Calculated properties

| compound | symmetry | case | functional | remark | result |
|---|---|---|---|---|---|
| BaTiH₄ (112̄0) | No. 166 | thickness t = 8.6 Å | GGA-PBEsol | - | electron work function 1.74 eV |
| Ba₃NiO₄ | No. 167 | - | mBEEF | - | highest spin magnetic moment among all atomic sites 1.376 μ_B |
| Zr₃RhN | - | film with its surfaces parallel to the (110) planes, film thickness ~9 Å, plane indexed on the ordered lattice, Sn replacing the outermost Zr atoms | r²SCAN | - | electron work function 4.28 eV |
| Pt₅Se₆Te₄ | No. 156 | S_Se center (site 4 of 6), 1 out of 18 | r2SCAN+D3(BJ)-ATM | doubtful: it includes the strain energy of another functional's geometry | energy of substitution 0.05 eV |